First-principles data

trigonal GaAl2N3 (P3m1, no. 156), neutral vacancy on the nitrogen sublattice (V_N) (next to 4 Al), periodic cell with 24 atoms
functional: TASK
remark: doubtful: the moment doesn't fit the electron count, so bands are partly filled on this k-mesh
net μ_spin per cell: 0.625 μ_B
largest atomic spin magnetic moment: 0.043 μ_B

tetragonal LiCuIn2Se4 (I-4, no. 82), neutral copper antisite on the indium site (Cu_In) (site 2 of 2), periodic cell with 32 atoms
functional: PBE
remark: doubtful: the moment doesn't fit the electron count, so bands are partly filled on this k-mesh
net μ_spin per cell: 0.507 μ_B
largest atomic spin magnetic moment: 0.074 μ_B

InGaO3 (R32), N substituting for O (next to 2 Ga and 2 In), 8.33% N
functional: PBEsol
net μ_spin per cell: 1 μ_B
largest atomic spin magnetic moment: 0.459 μ_B

trigonal LuGaO3 (P3m1, no. 156), zirconium substituting for lutetium (Zr_Lu), doped with 14.3% zirconium, biaxially strained by -3.6% in the ordered crystal's own (0001) plane
functional: PBE
remark: doubtful
net μ_spin per cell: 0.000 μ_B
largest atomic spin magnetic moment: 0.000 μ_B